At the optB88-vdW//rev-vdW-DF2 level, MoI4(ads) → MoI3(ads) + I(ads) on MoSi2(112) (tetragonal, Si termination, Cl precoverage 8.1 nm⁻²) (1.24 nm² cell) (remark: the same calculation in rev-vdW-DF2 missed its lab check on clean surfaces' barriers; the layer has a lower arrangement that the search missed; the surface itself rearranges; the layer rearranges into a higher form than its reference, and a lower one may exist; may include a further rebuilding of the surface; no saddle, and the path may rise further) shows an energy of the proposed path's top relative to the gas-phase reactant of 1.28 eV.
According to r²SCAN+rVV10//rev-vdW-DF2, the reaction Ti(N(CH3)2)2Cl2* → Ti(N(CH3)2)Cl2* + N(CH3)2* on Al-terminated Al3Ti(110) precovered with 17.1 Al per nm² (1.4 nm² cell) (remark: the same calculation in rev-vdW-DF2 missed its lab check on clean surfaces' barriers; no saddle was found on the path) has an energy of the proposed path's top relative to the gas-phase reactant of -0.70 eV and an energy of the proposed path's top less that on the clean surface, both relative to the gas of 0.90 eV.
According to rev-vdW-DF2, the reaction SiH3N(CH3)2* → N(CH3)2* + SiH3* on Si-terminated C54-TiSi2(111) precovered with 3.7 N(CH3)2 per nm² (1.36 nm² cell) (remark: this method missed its lab check on clean surfaces' barriers; the layer rearranges into a higher form than its reference, and a lower one may exist; the barrier may be far too high, as the top wasn't joined to the reactant; no saddle, as the path falls straight to the products) has an energy of the proposed path's top relative to the gas-phase reactant of 0.70 eV.
According to optB88-vdW//rev-vdW-DF2, the dissociation of adsorbed N2O into adsorbed N2 and O on N(CH3)2-precovered Mo(110) (4.5 N(CH3)2 per nm²) (1.12 nm² cell) (remark: the same calculation in rev-vdW-DF2 missed its lab check on clean surfaces' barriers; the barrier may be far too high, as the path may not begin at the reactant's lowest pose; the barrier may be far too high, as the top wasn't joined to the reactant; any barrier to entering the layer is left out; no saddle, as the path falls straight to the products) has an energy of the proposed path's top relative to the gas-phase reactant of -1.97 eV.